First-principles data

| crystal | space group | system | functional | remark | E$_{seg}$ per N atom (bulk → relaxed cleavage surface, negative values weaken cohesion) [eV] | relative change in relaxed cleavage energy compared with the pristine crystal [%] | relaxed work of separation W$_{sep}$ (both surfaces combined) [J/m²] |
|---|---|---|---|---|---|---|---|
| Cu | Fm-3m | decohesion at a (100) layer of interstitial nitrogen atoms, 1 N per 4 primitive in-plane unit cells (planar density 3.92 × 10¹⁴ cm⁻²), electrically neutral cell, fracture plane between layers initially 1.79 Å apart | PBEsol on rescaled r²SCAN geometries | not checked against measurements | -1.68 | -29.1 | 2.58 |